When LiGdHg7Zn7Se8S8 (Cm) is calculated with r²SCAN+rVV10 (remark: the magnetic order is undecided), the largest local moment is 6.97 μ_B, the saturation magnetization is 0.11 T and the energy gain of the FM state over the most stable alternative spin configuration is -1 meV per magnetic atom.